Simulation summary

formula & space group & system & theory & remark & result \\
\hline
BN & F-43m & O on N's site next to a vacancy of N, in the lowest form on its migration path & DFT-HSE06 & the pair may not be bound; a rival form or path lies close; not checked against measurements & lowest of the three principal elastic dipole components, charge +2, Fermi level pinned to the VBM (positive = lattice dilation) -1.3 eV; intermediate principal value of the elastic dipole tensor (positive = expansive) for charge state +2, Fermi level at the VBM -0.6 eV; P$_{1}$ in the +2 charge state for E$_{F}$ = E$_{v}$ (elastic dipole principal values ordered P$_{1}$ ≥ P$_{2}$ ≥ P$_{3}$, positive for dilatation of the crystal) 0.3 eV \\
the reaction MoI4* → MoI3* + I* on Mo(110) precovered with 23.2 B per nm² & - & 1.12 nm² cell & r²SCAN+rVV10//rev-vdW-DF2 & the same calculation in rev-vdW-DF2 missed its lab check on clean surfaces' barriers; the saddle is mainly another motion than the bond's breaking & E$_{a}$ from the adsorbed reactant 0.08 eV; E$_{a}$,app (from the gas-phase reactant) -3.90 eV \\
cubic yttrium sesquioxide & Ia$\bar{3}$ & Zr incorporated on the Y sublattice (ZrY), charge 0, spin 1/2, on the Y site with 6 O at a mean 2.28 Å, about C3 symmetry, nucleus: Y with 6 O at 2.25 to 2.33 Å, 3.52 Å from the atom with the most spin, mean of 3 alike & r²SCAN on HSE06 geometries & - & Voronoi spin population of the atom 0.004 electrons \\
wurtzite ZnS with Cd on 4.17% of the cation sites & - & stress-free, one quasi-random Zn46Cd2S48 cell, single domain & DFT-PBEsol & not checked against measurements & elastic modulus C11 124 GPa; elastic modulus C12 59 GPa; elastic modulus C13 46 GPa; elastic modulus C33 147 GPa; elastic modulus C44 28 GPa \\